At the r2SCAN+rVV10 level, FePd2Te6 (C2/m) shows a plasma frequency of 3.21 eV, an RMS Fermi velocity of 4.37 ×10⁵ m/s, a figure of merit ρ0λ of 22.8 ×10⁻¹⁶ Ω m², a min. plasma freq. of 2.93 eV, a plasma frequency along the direction where it is highest of 3.34 eV and a product of bulk resistivity and mean free path (ρ0λ) along the optimal axis of 21.4 ×10⁻¹⁶ Ω m². According to r2SCAN+U, CuFeMg₁₄O₁₆ (#123) has a plasma frequency of 1.06 eV, an RMS Fermi velocity of 2.54 ×10⁵ m/s, a figure of merit ρ0λ of 135 ×10⁻¹⁶ Ω m², a min. plasma freq. of 0.07 eV, a plasma frequency along the direction where it is highest of 1.84 eV and a product of bulk resistivity and mean free path (ρ0λ) along the optimal axis of 46.0 ×10⁻¹⁶ Ω m². At the r²SCAN level, AmS₂ (#14) shows a plasma frequency of 1.12 eV, an RMS Fermi velocity of 1.09 ×10⁵ m/s, a figure of merit ρ0λ of 48.2 ×10⁻¹⁶ Ω m², a min. plasma freq. of 0.92 eV, a plasma frequency along the direction where it is highest of 1.22 eV and a product of bulk resistivity and mean free path (ρ0λ) along the optimal axis of 42.5 ×10⁻¹⁶ Ω m². At the r2SCAN+rVV10 level, K2U2ZrS6 (C2/m) shows a plasma frequency of 0.66 eV, an RMS Fermi velocity of 2.10 ×10⁵ m/s, a figure of merit ρ0λ of 279 ×10⁻¹⁶ Ω m², a min. plasma freq. of 0.19 eV, a plasma frequency along the direction where it is highest of 0.83 eV and a product of bulk resistivity and mean free path (ρ0λ) along the optimal axis of 180 ×10⁻¹⁶ Ω m². At the r²SCAN level, Co3Ir (Pm-3m) shows a plasma frequency of 6.83 eV, an RMS Fermi velocity of 5.23 ×10⁵ m/s, a figure of merit ρ0λ of 6.36 ×10⁻¹⁶ Ω m² and a current spin polarisation P of 10 %. At the r²SCAN level, GeInIr (#62) shows a plasma frequency of 4.39 eV, an RMS Fermi velocity of 5.53 ×10⁵ m/s, a figure of merit ρ0λ of 15.4 ×10⁻¹⁶ Ω m², a min. plasma freq. of 4.07 eV, a plasma frequency along the direction where it is highest of 4.65 eV and a product of bulk resistivity and mean free path (ρ0λ) along the optimal axis of 14.0 ×10⁻¹⁶ Ω m². According to r²SCAN, AsAu₄Ba₂Ge₃ (#115) has a plasma frequency of 4.05 eV, an RMS Fermi velocity of 5.65 ×10⁵ m/s, a figure of merit ρ0λ of 18.7 ×10⁻¹⁶ Ω m², a min. plasma freq. of 2.23 eV, a plasma frequency along the direction where it is highest of 4.70 eV and a product of bulk resistivity and mean free path (ρ0λ) along the optimal axis of 14.1 ×10⁻¹⁶ Ω m². At the r²SCAN level, IrSiV₆ (#200) shows a plasma frequency of 3.12 eV, an RMS Fermi velocity of 2.08 ×10⁵ m/s and a figure of merit ρ0λ of 12.0 ×10⁻¹⁶ Ω m². At the r²SCAN level, CaMg₁₄Y (#187) shows a plasma frequency of 3.80 eV, an RMS Fermi velocity of 5.42 ×10⁵ m/s, a figure of merit ρ0λ of 20.2 ×10⁻¹⁶ Ω m², a min. plasma freq. of 3.04 eV, a plasma frequency along the direction where it is highest of 4.13 eV and a product of bulk resistivity and mean free path (ρ0λ) along the optimal axis of 17.7 ×10⁻¹⁶ Ω m². According to r²SCAN, NbNi3Zn2 (P4/mmm) has a plasma frequency of 5.01 eV, an RMS Fermi velocity of 5.15 ×10⁵ m/s, a figure of merit ρ0λ of 10.8 ×10⁻¹⁶ Ω m², a min. plasma freq. of 4.70 eV, a plasma frequency along the direction where it is highest of 5.15 eV and a product of bulk resistivity and mean free path (ρ0λ) along the optimal axis of 10.1 ×10⁻¹⁶ Ω m². At the r²SCAN level, Fe6Al5 (C2/m) shows a plasma frequency of 3.70 eV, an RMS Fermi velocity of 4.23 ×10⁵ m/s, a figure of merit ρ0λ of 18.9 ×10⁻¹⁶ Ω m², a min. plasma freq. of 3.49 eV, a plasma frequency along the direction where it is highest of 3.86 eV and a product of bulk resistivity and mean free path (ρ0λ) along the optimal axis of 15.6 ×10⁻¹⁶ Ω m². According to r²SCAN, ordered LaGa₁.₅Al₁.₅ (#6) has a plasma frequency of 3.54 eV, an RMS Fermi velocity of 5.79 ×10⁵ m/s, a figure of merit ρ0λ of 24.7 ×10⁻¹⁶ Ω m², a min. plasma freq. of 2.72 eV, a plasma frequency along the direction where it is highest of 4.74 eV and a product of bulk resistivity and mean free path (ρ0λ) along the optimal axis of 14.4 ×10⁻¹⁶ Ω m². According to r²SCAN, As₃Co₄S₅ (#146) has a plasma frequency of 1.37 eV, an RMS Fermi velocity of 1.87 ×10⁵ m/s, a figure of merit ρ0λ of 54.2 ×10⁻¹⁶ Ω m², a min. plasma freq. of 1.15 eV, a plasma frequency along the direction where it is highest of 1.47 eV and a product of bulk resistivity and mean free path (ρ0λ) along the optimal axis of 49.5 ×10⁻¹⁶ Ω m². At the r²SCAN level, CaGa6Al2 (Immm) shows a plasma frequency of 5.43 eV, an RMS Fermi velocity of 8.66 ×10⁵ m/s, a figure of merit ρ0λ of 15.4 ×10⁻¹⁶ Ω m², a min. plasma freq. of 4.59 eV, a plasma frequency along the direction where it is highest of 6.11 eV and a product of bulk resistivity and mean free path (ρ0λ) along the optimal axis of 12.7 ×10⁻¹⁶ Ω m². According to r²SCAN, Ir₃MnZn₂ (#65) has a plasma frequency of 3.11 eV, an RMS Fermi velocity of 2.99 ×10⁵ m/s, a figure of merit ρ0λ of 19.4 ×10⁻¹⁶ Ω m², a min. plasma freq. of 2.34 eV, a plasma frequency along the direction where it is highest of 3.85 eV and a product of bulk resistivity and mean free path (ρ0λ) along the optimal axis of 12.5 ×10⁻¹⁶ Ω m². According to r²SCAN, Mo₅Ta₆Ti (#65) has a plasma frequency of 5.54 eV, an RMS Fermi velocity of 4.66 ×10⁵ m/s, a figure of merit ρ0λ of 8.38 ×10⁻¹⁶ Ω m², a min. plasma freq. of 4.79 eV, a plasma frequency along the direction where it is highest of 6.39 eV and a product of bulk resistivity and mean free path (ρ0λ) along the optimal axis of 6.33 ×10⁻¹⁶ Ω m². At the r²SCAN level, AuPt₂Zn₆ (#71) shows a plasma frequency of 7.34 eV, an RMS Fermi velocity of 11.3 ×10⁵ m/s, a figure of merit ρ0λ of 10.8 ×10⁻¹⁶ Ω m², a min. plasma freq. of 6.12 eV, a plasma frequency along the direction where it is highest of 7.98 eV and a product of bulk resistivity and mean free path (ρ0λ) along the optimal axis of 9.36 ×10⁻¹⁶ Ω m². According to r²SCAN, La₃Pd₂PtSn₃ (#189) has a plasma frequency of 1.91 eV, an RMS Fermi velocity of 3.80 ×10⁵ m/s, a figure of merit ρ0λ of 52.5 ×10⁻¹⁶ Ω m², a min. plasma freq. of 1.43 eV, a plasma frequency along the direction where it is highest of 2.63 eV and a product of bulk resistivity and mean free path (ρ0λ) along the optimal axis of 28.0 ×10⁻¹⁶ Ω m². According to r2SCAN+rVV10, La4SbTe3 (I4/mmm) has a plasma frequency of 4.30 eV, an RMS Fermi velocity of 6.58 ×10⁵ m/s, a figure of merit ρ0λ of 18.0 ×10⁻¹⁶ Ω m², a min. plasma freq. of 3.97 eV, a plasma frequency along the direction where it is highest of 4.45 eV and a product of bulk resistivity and mean free path (ρ0λ) along the optimal axis of 16.8 ×10⁻¹⁶ Ω m². At the r²SCAN level, YIrPdGe2 (I-4m2) shows a plasma frequency of 3.42 eV, an RMS Fermi velocity of 4.29 ×10⁵ m/s, a figure of merit ρ0λ of 19.7 ×10⁻¹⁶ Ω m², a min. plasma freq. of 3.20 eV, a plasma frequency along the direction where it is highest of 3.83 eV and a product of bulk resistivity and mean free path (ρ0λ) along the optimal axis of 17.6 ×10⁻¹⁶ Ω m². At the r²SCAN level, F₂MnSeTl (#123) shows a plasma frequency of 5.16 eV, an RMS Fermi velocity of 9.51 ×10⁵ m/s, a figure of merit ρ0λ of 19.1 ×10⁻¹⁶ Ω m², a min. plasma freq. of 0.16 eV, a plasma frequency along the direction where it is highest of 6.32 eV and a product of bulk resistivity and mean free path (ρ0λ) along the optimal axis of 12.7 ×10⁻¹⁶ Ω m². At the r²SCAN level, CoRuVZn (#216) shows a plasma frequency of 1.89 eV, an RMS Fermi velocity of 3.25 ×10⁵ m/s and a figure of merit ρ0λ of 47.1 ×10⁻¹⁶ Ω m². According to r²SCAN, Dy3Cu4Ge4 (Immm) has a plasma frequency of 3.20 eV, an RMS Fermi velocity of 6.11 ×10⁵ m/s, a figure of merit ρ0λ of 30.9 ×10⁻¹⁶ Ω m², a min. plasma freq. of 2.54 eV, a plasma frequency along the direction where it is highest of 3.91 eV and a product of bulk resistivity and mean free path (ρ0λ) along the optimal axis of 22.3 ×10⁻¹⁶ Ω m². At the r²SCAN level, Pd2CuP (Pnma) shows a plasma frequency of 3.62 eV, an RMS Fermi velocity of 4.44 ×10⁵ m/s, a figure of merit ρ0λ of 18.0 ×10⁻¹⁶ Ω m², a min. plasma freq. of 3.02 eV, a plasma frequency along the direction where it is highest of 3.90 eV and a product of bulk resistivity and mean free path (ρ0λ) along the optimal axis of 16.0 ×10⁻¹⁶ Ω m².